Formula	Symmetry	Method	Theoretical band gap E_g [eV]
ZnInGaAsPS	Cm	HSE	1.55
ScSbO₄	I4̄m2	HSE	4.55